Calculated properties

2H-molybdenum disulfide, C interstitial by r²SCAN+rVV10 -> Bader charge on C for defect charge state q = -1 -1.05 e, Bader charge on C for defect charge state q = -2 -1.04 e
zinc-blende boron phosphide, C dopant on a P site by r²SCAN -> Bader charge on C for defect charge state q = -1 -1.88 e